Formula & System & Theory & Remark & Result \\
\hline
substitutional nitrogen (N_O) near the interface in an amorphous HfO2-on-InGa3Zn2O8 stack, both layers amorphous & d = 0.1 Å from interface 1 into a-InGa3Zn2O8, first shell 2 Hf / 1 In & hybrid DFT (HSE06) & one site in one model; this method missed its lab check & isotropic hyperfine coupling constant A_iso of the 14N nucleus with the most spin density, charge state +2 34.3 MHz \\
N at an O vacancy near the interface of amorphous Al2O3 with ZnO(11-20) & depth in ZnO = 0.5 Å, relative to interface 1 & hybrid DFT (HSE06) & one site in one model; this method missed its lab check & isotropic hyperfine coupling constant A_iso of the 14N nucleus with the most spin density, charge state +2 30.1 MHz \\
gallium vacancy near the interface of HfO2 with the (0001) surface of GaN & 6.1 Å into GaN from interface 1, Ga-polarity (0001) face of GaN touching HfO2, 4 bonds to N & hybrid DFT (HSE06) & one site in one model; this method missed its lab check & isotropic hyperfine coupling constant A_iso of the 14N nucleus with the most spin density, charge state -1 18.5 MHz \\
O vacancy complexed with NH near the o-HfO2(100)/a-SiO2 heterointerface & at a depth of 0.7 Å in orthorhombic HfO2, measured from interface 1 & hybrid DFT (HSE06) & one site in one model; the passivant doesn't stay bonded at the defect; its depth differs with its charge; this method missed its lab check & isotropic hyperfine coupling constant A_iso of the 14N nucleus with the most spin density, charge state +3 34.1 MHz \\
defect complex of N_O and H near the interface of amorphous Al2O3 on amorphous InGaZnO4 & within non-crystalline InGaZnO4, 0.6 Å from interface no. 2 & hybrid DFT (HSE06) & one site in one model; the passivant doesn't stay bonded at the defect; this method missed its lab check & isotropic hyperfine coupling constant A_iso of the 14N nucleus with the most spin density, charge state +4 21.2 MHz \\
V_Al near the Al2O3/Al0.25Ga0.75N(0001) interface & 6.0 Å into Al0.25Ga0.75N from interface 1, Ga-polarity (0001) face of Al0.25Ga0.75N touching Al2O3, 4 bonds to N & hybrid DFT (HSE06) & one site in one model; this method missed its lab check & isotropic hyperfine coupling constant A_iso of the 14N nucleus with the most spin density, charge state -1 19.3 MHz \\
substitutional nitrogen (N_O) near the interface in an amorphous SiO2-on-InGaZnO4 stack, both layers amorphous & at a depth of 0.3 Å in amorphous SiO2 from interface 1, with 1 In, 1 Si and 1 Zn nearest neighbors & hybrid DFT (HSE06) & one site in one model; this method missed its lab check & isotropic hyperfine coupling constant A_iso of the 14N nucleus with the most spin density, charge state 0 30.3 MHz \\
oxygen vacancy with incorporated nitrogen near the interface between amorphous La2O3 and the amorphous SiO2 beneath it & within non-crystalline La2O3, 1.8 Å from interface no. 1 & hybrid DFT (HSE06) & one site in one model; the passivant doesn't stay bonded at the defect; this method missed its lab check & isotropic hyperfine coupling constant A_iso of the 14N nucleus with the most spin density, charge state +3 19.0 MHz \\
near-interface V_Al, SiO2 on the polar faces of Al0.25Ga0.75N & Al0.25Ga0.75N side of interface 2, the N-face (000-1) of Al0.25Ga0.75N facing SiO2, 1.4 Å in, 4 N neighbours & hybrid DFT (HSE06) & one site in one model; the defect moves or rebonds away from this site; this method missed its lab check & isotropic hyperfine coupling constant A_iso of the 14N nucleus with the most spin density, charge state 0 27.6 MHz \\
O vacancy with added N near the interface of amorphous HfO2 on monolayer WS2 & within non-crystalline HfO2, 1.1 Å from interface no. 1 & HSE06+D3(BJ) & one site in one model; this method missed its lab check & isotropic hyperfine coupling constant A_iso of the 14N nucleus with the most spin density, charge state 0 23.7 MHz \\
V_Ga near the interface of pseudomorphic Al0.5Ga0.5N on GaN(0001) & GaN side of interface 2, the N-face (000-1) of GaN facing Al0.5Ga0.5N, 4.2 Å in, 4 N neighbours & hybrid DFT (HSE06) & one site in one model; the defect moves or rebonds away from this site; this method missed its lab check & isotropic hyperfine coupling constant A_iso of the 14N nucleus with the most spin density, charge state +4 62.5 MHz \\
B on the Si site near the interface of SiO2 on Si3N4 & d = 0.8 Å from interface 2 into a-SiO2, first shell 1 N / 3 O & hybrid DFT (HSE06) & one site in one model; this method missed its lab check & isotropic hyperfine coupling constant A_iso of the 14N nucleus with the most spin density, charge state 0 26.7 MHz \\
near-interface O_i at the GaN(0001)/Al2SiO5 interface & 1.3 Å into the GaN from interface 2, the N face, (000-1), of GaN against Al2SiO5, bonded to 4 Ga at charge +2, bonded to 3 Ga at charge -2 & hybrid DFT (HSE06) & one site in one model; the defect moves or rebonds away from this site; its depth differs with its charge; this method missed its lab check & isotropic hyperfine coupling constant A_iso of the 14N nucleus with the most spin density, charge state +2 40.1 MHz \\